Relaxed structures from a DFT study of these cases:
- a 2-atom Al cluster on β-Si3N4(10-10) with 4.5 NH2 and 4.5 NH per nm²
- a single Al adatom on β-Si3N4(10-10) with 4.5 NH2 and 4.5 NH per nm²
- a 3-atom Al cluster on β-Si3N4(10-10) with 4.5 NH2 and 4.5 NH per nm²
- a 4-atom Al cluster on β-Si3N4(10-10) with 4.5 NH2 and 4.5 NH per nm²
- a 5-atom Al cluster on β-Si3N4(10-10) with 4.5 NH2 and 4.5 NH per nm²
- a 6-atom Al cluster on β-Si3N4(10-10) with 4.5 NH2 and 4.5 NH per nm²

They can include metastable forms and reference structures, such as a clean host or a free molecule. Learned potentials proposed many of the starting structures, and made any amorphous part.

A slab (Al3H30N54Si36, net moment 1 μB), relaxed in r2SCAN+rVV10 with the first 48 atoms held:
123
Lattice="11.5584 0 0 -1.5723 11.451 0 0 0 27.6" pbc="T T F"
H 10.956 0.417 2
H 8.768 2.326 2
H 6.58 4.234 2
H 4.391 6.142 2
H 2.203 8.051 2
H 0.014 9.96 2
H 4.838 0.961 3.159
H 2.649 2.87 3.159
H 0.461 4.778 3.159
H 9.831 6.686 3.159
H 7.642 8.595 3.159
H 5.454 10.504 3.159
Si 10.872 0.317 3.477
Si 8.683 2.225 3.477
Si 6.495 4.134 3.477
Si 4.306 6.042 3.477
Si 2.118 7.951 3.477
Si -0.071 9.859 3.477
N 5.232 0.477 3.956
N 9.247 0.663 3.975
N 3.044 2.386 3.956
N 7.058 2.571 3.975
N 0.855 4.294 3.956
N 4.87 4.48 3.975
N 10.225 6.203 3.956
N 2.681 6.388 3.975
N 8.037 8.111 3.956
N 0.493 8.297 3.975
N 5.848 10.02 3.956
N 9.863 10.205 3.975
N 0.355 1.511 4.179
N 9.725 3.42 4.179
N 7.536 5.328 4.179
N 5.348 7.237 4.179
N 3.159 9.145 4.179
N 0.971 11.054 4.179
Si 1.998 1.186 4.629
Si -0.19 3.095 4.629
Si 9.18 5.004 4.629
Si 6.991 6.912 4.629
Si 4.803 8.82 4.629
Si 2.614 10.729 4.629
Si 6.138 1.516 4.997
Si 3.95 3.425 4.997
Si 1.761 5.333 4.997
Si -0.427 7.242 4.997
Si 8.943 9.15 4.997
Si 6.754 11.059 4.997
N 7.252 0.594 5.942
N 5.07 2.509 5.944
N 2.876 4.418 5.949
N 0.687 6.327 5.95
N 10.056 8.236 5.947
N 7.867 10.139 5.94
N 2.1 1.262 6.356
N -0.068 3.181 6.361
N 9.308 5.094 6.364
N 7.118 7.006 6.361
N 4.93 8.921 6.361
N 2.718 10.805 6.353
Si 3.234 0.352 7.312
Si 1.058 2.264 7.319
Si 10.444 4.186 7.312
Si 8.26 6.115 7.305
Si 6.058 8.015 7.312
Si 3.855 9.911 7.315
Si 7.379 0.723 7.662
Si 5.181 2.622 7.67
Si 2.995 4.55 7.675
Si 0.822 6.476 7.677
Si 10.196 8.387 7.673
Si 8.007 10.282 7.659
N 9.025 0.41 8.112
N 6.847 2.319 8.126
N 4.65 4.223 8.127
N 0.269 8.053 8.147
N 9.637 9.964 8.144
N 2.459 6.136 8.156
N 4.144 1.427 8.267
N 1.956 3.348 8.301
N -0.225 5.265 8.312
N 9.162 7.167 8.314
N 6.987 9.065 8.286
N 4.771 10.981 8.278
N 0.159 1.249 8.41
N 9.545 3.155 8.399
N 7.355 5.073 8.383
N 5.168 6.975 8.393
N 2.97 8.879 8.39
N 0.773 10.785 8.397
Si 10.076 1.559 8.84
Si 7.903 3.494 8.776
Si 5.71 5.395 8.781
Si 3.523 7.309 8.859
Si 1.339 9.212 8.881
Si -0.852 11.117 8.874
H 9.574 6.688 9.105
H 2.169 3.025 9.242
H 0.117 4.834 9.162
H 7.24 8.699 9.193
H 4.152 1.312 9.283
H 4.602 10.979 9.28
N 9.789 1.372 10.538
N 7.706 3.384 10.565
N 5.61 5.131 10.562
N 3.518 7.027 10.569
N 1.305 8.918 10.575
N -0.915 10.832 10.57
H 4.687 5.525 10.835
H 9.317 0.537 10.855
H 8.259 2.558 10.854
H 8.18 4.173 11.004
H 6.287 5.73 11.035
H 2.583 7.102 10.96
H 0.395 9.121 10.974
H 9.74 10.806 11.015
H 4.09 7.694 11.081
H 1.987 9.463 11.095
H -0.266 11.366 11.14
H 10.491 1.662 11.205
Al 5.791 3.218 11.219
Al 5.482 0.796 12.052
Al 3.548 2.329 12.096

A slab (Al3H30N54Si36, net moment 1 μB), relaxed in r2SCAN+rVV10 with the first 48 atoms held:
123
Lattice="11.5584 0 0 -1.5723 11.451 0 0 0 27.6" pbc="T T F"
H 10.956 0.417 2
H 8.768 2.326 2
H 6.58 4.234 2
H 4.391 6.142 2
H 2.203 8.051 2
H 0.014 9.96 2
H 4.838 0.961 3.159
H 2.649 2.87 3.159
H 0.461 4.778 3.159
H 9.831 6.686 3.159
H 7.642 8.595 3.159
H 5.454 10.504 3.159
Si 10.872 0.317 3.477
Si 8.683 2.225 3.477
Si 6.495 4.134 3.477
Si 4.306 6.042 3.477
Si 2.118 7.951 3.477
Si -0.071 9.859 3.477
N 5.232 0.477 3.956
N 9.247 0.663 3.975
N 3.044 2.386 3.956
N 7.058 2.571 3.975
N 0.855 4.294 3.956
N 4.87 4.48 3.975
N 10.225 6.203 3.956
N 2.681 6.388 3.975
N 8.037 8.111 3.956
N 0.493 8.297 3.975
N 5.848 10.02 3.956
N 9.863 10.205 3.975
N 0.355 1.511 4.179
N 9.725 3.42 4.179
N 7.536 5.328 4.179
N 5.348 7.237 4.179
N 3.159 9.145 4.179
N 0.971 11.054 4.179
Si 1.998 1.186 4.629
Si -0.19 3.095 4.629
Si 9.18 5.004 4.629
Si 6.991 6.912 4.629
Si 4.803 8.82 4.629
Si 2.614 10.729 4.629
Si 6.138 1.516 4.997
Si 3.95 3.425 4.997
Si 1.761 5.333 4.997
Si -0.427 7.242 4.997
Si 8.943 9.15 4.997
Si 6.754 11.059 4.997
N 7.247 0.594 5.947
N 5.06 2.502 5.934
N 2.877 4.412 5.941
N 10.057 8.225 5.947
N 7.864 10.138 5.947
N 0.691 6.318 5.952
N 2.139 1.315 6.364
N -0.069 3.203 6.363
N 9.286 5.09 6.356
N 7.097 6.991 6.353
N 4.912 8.903 6.353
N 2.742 10.837 6.359
Si 3.208 0.325 7.292
Si 1.018 2.242 7.298
Si 10.398 4.173 7.319
Si 8.216 6.074 7.312
Si 6.028 7.973 7.312
Si 3.845 9.88 7.312
Si 5.214 2.663 7.636
Si 3.023 4.596 7.648
Si 7.377 0.725 7.675
Si 0.82 6.465 7.684
Si 10.175 8.361 7.679
Si 7.981 10.271 7.68
N 6.813 2.306 8.122
N 4.635 4.209 8.108
N 9.613 9.934 8.14
N 9.001 0.401 8.162
N 2.461 6.131 8.155
N 0.25 8.026 8.162
N 0.135 1.215 8.346
N -0.176 5.194 8.298
N 9.15 7.13 8.281
N 6.921 9.068 8.28
N 0.745 10.755 8.333
N 4.705 11.005 8.298
N 4.107 1.454 8.354
N 9.507 3.143 8.382
N 1.999 3.303 8.362
N 7.331 5.046 8.392
N 5.146 6.932 8.371
N 2.942 8.853 8.351
H 4.714 0.843 8.916
Si 10.076 1.566 8.886
Si 7.877 3.462 8.872
H 1.303 3.812 8.923
Si 5.698 5.371 8.873
Si 3.536 7.318 8.918
Si 1.326 9.194 8.872
Si -0.876 11.088 8.87
H -0.472 5.297 9.261
H 8.99 7.101 9.278
H 6.876 8.929 9.28
H 4.864 10.706 9.253
Al 3.027 2.343 9.837
N 7.792 3.096 10.538
N 5.508 5.102 10.533
N -0.921 10.776 10.549
N 10.107 1.308 10.572
N 3.58 7.304 10.608
N 1.312 8.974 10.563
H 6.873 2.941 10.937
H 4.883 4.371 10.884
H 9.711 10.899 10.943
H 4.116 6.548 11.016
H 0.409 9.192 10.973
H 9.247 1.535 11.053
H 10.907 1.692 11.067
H 2.709 7.473 11.091
H 2.016 9.511 11.062
H -0.275 11.363 11.081
H 8.375 3.607 11.188
H 6.186 5.39 11.219
Al 4.018 1.507 12.038
Al 2.139 3.116 12.099

A slab (Al3H30N54Si36, net moment 1 μB), relaxed in PBEsol with the first 48 atoms held:
123
Lattice="11.5584 0 0 -1.5723 11.451 0 0 0 27.6" pbc="T T F"
H 10.956 0.417 2
H 8.768 2.326 2
H 6.58 4.234 2
H 4.391 6.142 2
H 2.203 8.051 2
H 0.014 9.96 2
H 4.838 0.961 3.159
H 2.649 2.87 3.159
H 0.461 4.778 3.159
H 9.831 6.686 3.159
H 7.642 8.595 3.159
H 5.454 10.504 3.159
Si 10.872 0.317 3.477
Si 8.683 2.225 3.477
Si 6.495 4.134 3.477
Si 4.306 6.042 3.477
Si 2.118 7.951 3.477
Si -0.071 9.859 3.477
N 5.232 0.477 3.956
N 9.247 0.663 3.975
N 3.044 2.386 3.956
N 7.058 2.571 3.975
N 0.855 4.294 3.956
N 4.87 4.48 3.975
N 10.225 6.203 3.956
N 2.681 6.388 3.975
N 8.037 8.111 3.956
N 0.493 8.297 3.975
N 5.848 10.02 3.956
N 9.863 10.205 3.975
N 0.355 1.511 4.179
N 9.725 3.42 4.179
N 7.536 5.328 4.179
N 5.348 7.237 4.179
N 3.159 9.145 4.179
N 0.971 11.054 4.179
Si 1.998 1.186 4.629
Si -0.19 3.095 4.629
Si 9.18 5.004 4.629
Si 6.991 6.912 4.629
Si 4.803 8.82 4.629
Si 2.614 10.729 4.629
Si 6.138 1.516 4.997
Si 3.95 3.425 4.997
Si 1.761 5.333 4.997
Si -0.427 7.242 4.997
Si 8.943 9.15 4.997
Si 6.754 11.059 4.997
N 0.688 6.323 5.948
N 10.06 8.229 5.949
N 7.877 10.147 5.95
N 7.254 0.603 5.956
N 5.069 2.515 5.955
N 2.879 4.425 5.953
N 2.129 1.28 6.37
N -0.059 3.195 6.366
N 9.307 5.105 6.364
N 7.098 6.991 6.357
N 4.908 8.9 6.362
N 2.743 10.82 6.367
Si 3.275 0.383 7.323
Si 1.093 2.315 7.319
Si 10.445 4.21 7.32
Si 8.244 6.107 7.326
Si 6.051 7.998 7.323
Si 3.874 9.911 7.333
Si 7.383 0.744 7.685
Si 5.208 2.671 7.686
Si 3.027 4.583 7.684
Si 0.84 6.477 7.671
Si 10.194 8.369 7.674
Si 7.997 10.269 7.681
N 9.041 0.424 8.136
N 0.285 8.059 8.128
N 9.667 9.97 8.133
N 6.849 2.333 8.166
N 4.662 4.251 8.158
N 2.474 6.164 8.157
N 4.165 1.457 8.339
N 2.005 3.356 8.334
N -0.183 5.26 8.296
N 9.156 7.177 8.302
N 6.955 9.076 8.287
N 4.766 10.997 8.33
N 0.19 1.279 8.415
N 9.561 3.18 8.424
N 7.363 5.077 8.416
N 5.167 6.983 8.422
N 2.979 8.902 8.443
N 0.809 10.807 8.428
Si 10.099 1.593 8.811
Si -0.838 11.145 8.804
Si 7.911 3.504 8.883
Si 5.73 5.407 8.907
Si 3.541 7.314 8.903
Si 1.333 9.208 8.869
H 4.579 0.97 9.137
H 2.446 2.852 9.107
H -0.08 4.999 9.274
H 8.948 7.212 9.309
H 6.97 8.967 9.319
H 5.017 10.643 9.263
N 9.968 1.319 10.594
N 7.895 3.213 10.603
N 5.689 5.112 10.61
N 3.491 7.03 10.608
N 1.024 9.016 10.573
N -1.047 11.021 10.595
H 9.032 1.745 10.848
H 0.518 8.185 10.883
H -0.473 10.186 10.872
H 0.993 0.369 11.047
H 6.942 3.345 10.971
H 4.762 5.355 10.985
H 10.655 1.906 11.089
H 8.478 3.891 11.108
H 6.369 5.693 11.118
H 2.574 7.066 11.052
H 4.157 7.591 11.154
Al 8.576 10.836 11.201
H 1.72 9.309 11.26
Al 8.357 8.38 11.999
Al 6.37 9.857 12.074

A slab (Al3H30N54Si36, net moment 1 μB), relaxed in rev-vdW-DF2 with the first 48 atoms held:
123
Lattice="11.5584 0 0 -1.5723 11.451 0 0 0 27.6" pbc="T T F"
H 10.956 0.417 2
H 8.768 2.326 2
H 6.58 4.234 2
H 4.391 6.142 2
H 2.203 8.051 2
H 0.014 9.96 2
H 4.838 0.961 3.159
H 2.649 2.87 3.159
H 0.461 4.778 3.159
H 9.831 6.686 3.159
H 7.642 8.595 3.159
H 5.454 10.504 3.159
Si 10.872 0.317 3.477
Si 8.683 2.225 3.477
Si 6.495 4.134 3.477
Si 4.306 6.042 3.477
Si 2.118 7.951 3.477
Si -0.071 9.859 3.477
N 5.232 0.477 3.956
N 9.247 0.663 3.975
N 3.044 2.386 3.956
N 7.058 2.571 3.975
N 0.855 4.294 3.956
N 4.87 4.48 3.975
N 10.225 6.203 3.956
N 2.681 6.388 3.975
N 8.037 8.111 3.956
N 0.493 8.297 3.975
N 5.848 10.02 3.956
N 9.863 10.205 3.975
N 0.355 1.511 4.179
N 9.725 3.42 4.179
N 7.536 5.328 4.179
N 5.348 7.237 4.179
N 3.159 9.145 4.179
N 0.971 11.054 4.179
Si 1.998 1.186 4.629
Si -0.19 3.095 4.629
Si 9.18 5.004 4.629
Si 6.991 6.912 4.629
Si 4.803 8.82 4.629
Si 2.614 10.729 4.629
Si 6.138 1.516 4.997
Si 3.95 3.425 4.997
Si 1.761 5.333 4.997
Si -0.427 7.242 4.997
Si 8.943 9.15 4.997
Si 6.754 11.059 4.997
N 7.254 0.603 5.959
N 5.066 2.512 5.959
N 2.876 4.42 5.957
N 0.687 6.321 5.952
N 10.061 8.231 5.953
N 7.878 10.147 5.953
N 2.124 1.277 6.373
N -0.064 3.195 6.371
N 9.298 5.1 6.369
N 7.094 6.99 6.363
N 4.905 8.899 6.366
N 2.738 10.818 6.371
Si 3.274 0.385 7.332
Si 1.091 2.315 7.326
Si 10.443 4.213 7.329
Si 8.242 6.108 7.335
Si 6.051 8.002 7.332
Si 3.874 9.915 7.34
Si 7.39 0.753 7.691
Si 5.215 2.678 7.693
Si 3.035 4.591 7.688
Si 0.844 6.485 7.677
Si 10.2 8.377 7.681
Si 8.004 10.278 7.687
N 9.051 0.435 8.144
N 0.293 8.069 8.136
N 9.675 9.979 8.145
N 6.859 2.345 8.17
N 4.673 4.264 8.159
N 2.483 6.176 8.154
N 4.17 1.464 8.334
N 2 3.372 8.325
N -0.192 5.276 8.302
N 9.158 7.183 8.308
N 6.964 9.081 8.291
N 4.778 10.999 8.327
N 0.197 1.289 8.443
N 7.369 5.091 8.447
N 9.566 3.191 8.453
N 5.174 6.997 8.452
N 2.986 8.913 8.464
N 0.816 10.816 8.453
Si 10.104 1.602 8.835
Si -0.832 11.152 8.828
Si 7.913 3.512 8.909
Si 5.732 5.416 8.929
Si 3.542 7.322 8.921
Si 1.34 9.215 8.892
H 4.47 1.057 9.22
H 2.29 2.975 9.218
H -0.211 5.115 9.306
H 8.951 7.211 9.313
H 6.96 8.974 9.318
H 4.97 10.687 9.286
N 9.976 1.315 10.623
N 7.88 3.204 10.627
N 5.672 5.097 10.63
N 3.461 7.014 10.624
N 1.037 9.006 10.595
N -1.045 11.024 10.626
H 9.041 1.71 10.888
H 0.533 8.175 10.908
H -0.484 10.195 10.917
H 6.928 3.29 10.998
H 4.743 5.304 11.012
H 0.999 0.368 11.078
H 10.651 1.914 11.12
H 2.538 7.012 11.053
H 8.45 3.872 11.159
H 6.346 5.652 11.169
H 4.105 7.562 11.203
H 1.73 9.299 11.283
Al 8.584 10.836 11.268
Al 8.313 8.373 12.053
Al 6.339 9.894 12.112

A slab (Al3H30N54Si36, net moment 1 μB), relaxed in PBEsol with the first 48 atoms held:
123
Lattice="11.5584 0 0 -1.5723 11.451 0 0 0 27.6" pbc="T T F"
H 10.956 0.417 2
H 8.768 2.326 2
H 6.58 4.234 2
H 4.391 6.142 2
H 2.203 8.051 2
H 0.014 9.96 2
H 4.838 0.961 3.159
H 2.649 2.87 3.159
H 0.461 4.778 3.159
H 9.831 6.686 3.159
H 7.642 8.595 3.159
H 5.454 10.504 3.159
Si 10.872 0.317 3.477
Si 8.683 2.225 3.477
Si 6.495 4.134 3.477
Si 4.306 6.042 3.477
Si 2.118 7.951 3.477
Si -0.071 9.859 3.477
N 5.232 0.477 3.956
N 9.247 0.663 3.975
N 3.044 2.386 3.956
N 7.058 2.571 3.975
N 0.855 4.294 3.956
N 4.87 4.48 3.975
N 10.225 6.203 3.956
N 2.681 6.388 3.975
N 8.037 8.111 3.956
N 0.493 8.297 3.975
N 5.848 10.02 3.956
N 9.863 10.205 3.975
N 0.355 1.511 4.179
N 9.725 3.42 4.179
N 7.536 5.328 4.179
N 5.348 7.237 4.179
N 3.159 9.145 4.179
N 0.971 11.054 4.179
Si 1.998 1.186 4.629
Si -0.19 3.095 4.629
Si 9.18 5.004 4.629
Si 6.991 6.912 4.629
Si 4.803 8.82 4.629
Si 2.614 10.729 4.629
Si 6.138 1.516 4.997
Si 3.95 3.425 4.997
Si 1.761 5.333 4.997
Si -0.427 7.242 4.997
Si 8.943 9.15 4.997
Si 6.754 11.059 4.997
N 5.065 2.507 5.938
N 2.88 4.415 5.947
N 7.25 0.597 5.954
N 0.692 6.321 5.96
N 10.06 8.23 5.956
N 7.868 10.143 5.956
N 2.144 1.321 6.368
N -0.069 3.206 6.368
N 9.285 5.09 6.362
N 7.099 6.99 6.36
N 4.918 8.906 6.36
N 2.749 10.84 6.363
Si 3.219 0.337 7.301
Si 1.028 2.254 7.308
Si 10.405 4.182 7.332
Si 8.222 6.08 7.328
Si 6.037 7.98 7.325
Si 3.855 9.889 7.324
Si 5.223 2.672 7.644
Si 7.388 0.736 7.685
Si 3.032 4.604 7.659
Si 0.832 6.474 7.697
Si 10.186 8.373 7.694
Si 7.992 10.283 7.693
N 6.827 2.319 8.133
N 4.647 4.219 8.123
N 9.011 0.414 8.179
N 2.474 6.144 8.168
N 0.262 8.037 8.186
N 9.625 9.948 8.166
N -0.159 5.195 8.32
N 9.157 7.139 8.301
N 6.922 9.084 8.301
N 4.701 11.024 8.325
N 0.145 1.231 8.369
N 4.132 1.452 8.365
N 9.519 3.162 8.418
N 2.011 3.308 8.38
N 7.345 5.063 8.439
N 5.162 6.946 8.406
N 2.956 8.868 8.38
N 0.758 10.77 8.354
H 4.78 0.812 8.879
Si 10.086 1.579 8.916
Si 7.882 3.471 8.907
H 1.302 3.826 8.944
Si 5.701 5.379 8.912
Si 1.339 9.209 8.904
Si -0.862 11.107 8.903
Si 3.546 7.329 8.95
H -0.448 5.283 9.296
H 9.046 7.061 9.31
H 6.936 8.89 9.301
H 4.913 10.678 9.264
Al 3.051 2.328 9.85
N 10.108 1.314 10.61
N 7.776 3.077 10.576
N 5.455 5.1 10.571
N 3.561 7.317 10.645
N 1.308 9.012 10.607
N -0.9 10.816 10.594
H 6.837 2.883 10.942
H 4.843 4.318 10.883
H 0.386 9.286 10.979
H 9.722 11.001 10.976
H 9.225 1.586 11.055
H 10.902 1.752 11.099
H 4.053 6.515 11.052
H 2.67 7.543 11.098
H 2.009 9.589 11.089
H -0.238 11.44 11.093
H 8.307 3.632 11.249
H 6.114 5.391 11.289
Al 4.038 1.546 12.081
Al 2.087 3.086 12.098

A slab (Al3H30N54Si36, net moment 1 μB), relaxed in rev-vdW-DF2 with the first 48 atoms held:
123
Lattice="11.5584 0 0 -1.5723 11.451 0 0 0 27.6" pbc="T T F"
H 10.956 0.417 2
H 8.768 2.326 2
H 6.58 4.234 2
H 4.391 6.142 2
H 2.203 8.051 2
H 0.014 9.96 2
H 4.838 0.961 3.159
H 2.649 2.87 3.159
H 0.461 4.778 3.159
H 9.831 6.686 3.159
H 7.642 8.595 3.159
H 5.454 10.504 3.159
Si 10.872 0.317 3.477
Si 8.683 2.225 3.477
Si 6.495 4.134 3.477
Si 4.306 6.042 3.477
Si 2.118 7.951 3.477
Si -0.071 9.859 3.477
N 5.232 0.477 3.956
N 9.247 0.663 3.975
N 3.044 2.386 3.956
N 7.058 2.571 3.975
N 0.855 4.294 3.956
N 4.87 4.48 3.975
N 10.225 6.203 3.956
N 2.681 6.388 3.975
N 8.037 8.111 3.956
N 0.493 8.297 3.975
N 5.848 10.02 3.956
N 9.863 10.205 3.975
N 0.355 1.511 4.179
N 9.725 3.42 4.179
N 7.536 5.328 4.179
N 5.348 7.237 4.179
N 3.159 9.145 4.179
N 0.971 11.054 4.179
Si 1.998 1.186 4.629
Si -0.19 3.095 4.629
Si 9.18 5.004 4.629
Si 6.991 6.912 4.629
Si 4.803 8.82 4.629
Si 2.614 10.729 4.629
Si 6.138 1.516 4.997
Si 3.95 3.425 4.997
Si 1.761 5.333 4.997
Si -0.427 7.242 4.997
Si 8.943 9.15 4.997
Si 6.754 11.059 4.997
N 5.062 2.504 5.945
N 7.249 0.595 5.958
N 2.879 4.414 5.951
N 0.692 6.32 5.963
N 10.058 8.227 5.958
N 7.866 10.139 5.958
N 2.141 1.318 6.375
N -0.071 3.203 6.373
N 9.284 5.09 6.366
N 7.095 6.989 6.364
N 4.911 8.901 6.364
N 2.743 10.836 6.369
Si 3.217 0.335 7.313
Si 1.026 2.253 7.319
Si 10.403 4.182 7.34
Si 8.221 6.081 7.334
Si 6.034 7.979 7.334
Si 3.853 9.888 7.334
Si 7.389 0.738 7.693
Si 5.224 2.675 7.653
Si 3.035 4.609 7.665
Si 0.833 6.478 7.702
Si 10.187 8.374 7.697
Si 7.993 10.284 7.698
N 6.83 2.323 8.144
N 4.652 4.227 8.129
N 9.017 0.418 8.185
N 2.477 6.15 8.178
N 0.266 8.043 8.184
N 9.63 9.952 8.162
N -0.164 5.202 8.327
N 9.16 7.14 8.308
N 6.929 9.08 8.307
N 4.712 11.018 8.327
N 0.151 1.236 8.397
N 4.12 1.463 8.383
N 9.523 3.164 8.437
N 2.005 3.318 8.391
N 7.348 5.066 8.449
N 5.163 6.952 8.427
N 2.959 8.874 8.407
N 0.762 10.775 8.384
H 4.739 0.841 8.941
Si 10.087 1.58 8.937
Si 7.886 3.475 8.925
H 1.296 3.838 8.942
Si 5.707 5.383 8.926
Si 1.338 9.207 8.922
Si -0.864 11.103 8.921
Si 3.548 7.332 8.973
H -0.471 5.311 9.295
H 9 7.107 9.313
H 6.883 8.939 9.315
H 4.875 10.713 9.289
Al 3.025 2.343 9.889
N 10.098 1.301 10.631
N 7.779 3.083 10.596
N 5.489 5.092 10.588
N 1.3 8.972 10.623
N -0.928 10.776 10.607
N 3.573 7.304 10.674
H 4.862 4.338 10.92
H 6.845 2.908 10.975
H 0.378 9.192 11.014
H 9.689 10.907 10.987
H 9.216 1.535 11.092
H 10.887 1.716 11.141
H 4.1 6.531 11.083
H 2.685 7.48 11.144
H 1.995 9.527 11.136
H -0.285 11.376 11.149
H 8.336 3.615 11.264
H 6.161 5.379 11.294
Al 4.029 1.493 12.095
Al 2.121 3.113 12.164

A slab (Al4H30N54Si36), relaxed in r2SCAN+rVV10 with the first 48 atoms held:
124
Lattice="11.5584 0 0 -1.5723 11.451 0 0 0 27.6" pbc="T T F"
H 10.956 0.417 2
H 8.768 2.326 2
H 6.58 4.234 2
H 4.391 6.142 2
H 2.203 8.051 2
H 0.014 9.96 2
H 4.838 0.961 3.159
H 2.649 2.87 3.159
H 0.461 4.778 3.159
H 9.831 6.686 3.159
H 7.642 8.595 3.159
H 5.454 10.504 3.159
Si 10.872 0.317 3.477
Si 8.683 2.225 3.477
Si 6.495 4.134 3.477
Si 4.306 6.042 3.477
Si 2.118 7.951 3.477
Si -0.071 9.859 3.477
N 5.232 0.477 3.956
N 9.247 0.663 3.975
N 3.044 2.386 3.956
N 7.058 2.571 3.975
N 0.855 4.294 3.956
N 4.87 4.48 3.975
N 10.225 6.203 3.956
N 2.681 6.388 3.975
N 8.037 8.111 3.956
N 0.493 8.297 3.975
N 5.848 10.02 3.956
N 9.863 10.205 3.975
N 0.355 1.511 4.179
N 9.725 3.42 4.179
N 7.536 5.328 4.179
N 5.348 7.237 4.179
N 3.159 9.145 4.179
N 0.971 11.054 4.179
Si 1.998 1.186 4.629
Si -0.19 3.095 4.629
Si 9.18 5.004 4.629
Si 6.991 6.912 4.629
Si 4.803 8.82 4.629
Si 2.614 10.729 4.629
Si 6.138 1.516 4.997
Si 3.95 3.425 4.997
Si 1.761 5.333 4.997
Si -0.427 7.242 4.997
Si 8.943 9.15 4.997
Si 6.754 11.059 4.997
N 7.26 0.601 5.939
N 5.07 2.512 5.939
N 2.875 4.413 5.948
N 7.869 10.135 5.947
N 0.69 6.333 5.958
N 10.068 8.233 5.957
N 2.702 10.8 6.347
N 2.096 1.278 6.351
N -0.081 3.19 6.363
N 9.29 5.099 6.363
N 7.103 7.01 6.363
N 4.908 8.903 6.35
Si 3.235 0.376 7.289
Si 1.051 2.282 7.317
Si 10.42 4.19 7.319
Si 8.232 6.099 7.318
Si 6.044 8.01 7.317
Si 3.857 9.912 7.289
Si 7.383 0.727 7.662
Si 5.189 2.642 7.662
Si 3.011 4.547 7.674
Si 0.827 6.467 7.689
Si 10.196 8.38 7.687
Si 7.995 10.281 7.673
N 9.025 0.415 8.146
N 6.834 2.312 8.135
N 4.657 4.224 8.147
N 2.469 6.129 8.145
N 9.639 9.96 8.141
N 4.152 1.437 8.246
N 0.286 8.057 8.21
N 4.769 10.977 8.244
N 1.97 3.344 8.296
N -0.217 5.256 8.289
N 9.157 7.166 8.281
N 6.958 9.076 8.291
N 0.158 1.263 8.408
N 9.519 3.164 8.413
N 7.333 5.073 8.414
N 5.148 6.991 8.407
N 2.968 8.889 8.378
N 0.763 10.813 8.378
Si 7.876 3.49 8.822
Si 1.355 9.268 8.833
Si 10.079 1.577 8.867
Si 5.682 5.413 8.868
Si 3.503 7.315 8.854
Si -0.871 11.13 8.853
H 4.243 1.194 9.235
H 2.197 2.992 9.22
H 6.629 9.199 9.242
H 4.548 11.002 9.241
H -0.1 4.985 9.254
H 9.042 7.088 9.281
N 9.922 1.442 10.575
N 7.671 3.246 10.62
N 5.577 5.232 10.576
N 3.222 7.201 10.559
N 1.422 9.336 10.638
N -0.939 10.828 10.557
H 3.222 6.264 10.938
H 9.692 10.706 10.94
H 9.269 0.776 10.981
H 8.595 3.008 10.997
H 7.316 4.129 11.002
H 5 4.5 10.981
H 1.756 8.415 10.954
H 0.464 9.532 10.959
H 1.155 0.035 11.134
H 3.812 7.8 11.136
H 10.72 1.599 11.171
H 5.635 6.041 11.175
Al 6.41 1.806 11.344
Al 2.642 10.737 11.437
Al 3.922 1.761 11.737
Al 5.133 10.788 11.744
